Simulation summary

- CoPtNi2Ag4 (No. 107): PET-OMat-S (machine-learned potential) elastic constant C44 59.54 GPa, Poisson's ratio (Hill average) 0.360, longitudinal speed of sound in a polycrystal 4.022 km/s, transverse speed of sound in a polycrystal 1.879 km/s, elastic Debye temperature 255.9 K
- LaY3Hf4O14 (No. 166), (0001) in-plane biaxial strain of -0.5%: r2SCAN mean electron mass 0.68 m_e